HSEsol predicts that monoclinic Hg2Ge2P3As [C2] has a conduction-band effective mass of 0.05 m0.

MS-PBEl predicts that orthorhombic SrSiN2 [Cmce] has a conduction-band effective mass of 0.42 m0.

DFT (LDA) gives rhombohedral Li3TaS3Te [R3m] (remark: doubtful) a conduction-band effective mass of 1.71 m0.

WC gives orthorhombic BeZn2S3 [Imm2] a conduction-band effective mass of 0.22 m0.

rev-vdW-DF2 predicts that AgTlS [P4/nmm] has a conduction-band effective mass of 0.16 m0.

r²SCAN+D3(BJ) predicts that triclinic HfZr3O8 [P1] has a conduction-band effective mass of 1.54 m0.

DFT (PBEsol) predicts that rhombohedral Cd3Mg2STe4 [R3m] has a conduction-band effective mass of 0.10 m0.

DFT (PBEsol) gives tetragonal ScHf2NbO8 [I-4] a conduction-band effective mass of 1.87 m0.

DFT (r2SCAN) gives monoclinic Ag2ZnGeS3Te [Cm] a conduction-band effective mass of 0.14 m0.

DFT (PBEsol) predicts that monoclinic Mg2PbHg3Se3Te3 [Cm] has a conduction-band effective mass of 0.07 m0.

DFT (r2SCAN) predicts that monoclinic Ca2MoO5 [C2] (remark: doubtful) has a conduction-band effective mass of 3.39 m0.

WC predicts that monoclinic SnPt3O8 [C2/m] has a conduction-band effective mass of 1.52 m0.

hybrid DFT (HSE06) predicts that orthorhombic InAl5P6 [C222] (remark: doubtful) has a conduction-band effective mass of 0.33 m0.

r²SCAN+D3(BJ)-ATM gives monoclinic SrNb2O6 (strontium metaniobate) [C2/m] a conduction-band effective mass of 1.14 m0.

TASK gives tetragonal GdOH [P4/nmm] a conduction-band effective mass of 0.40 m0.

DFT (r2SCAN) gives monoclinic InAlGa2O6 [Cm] a conduction-band effective mass of 0.28 m0.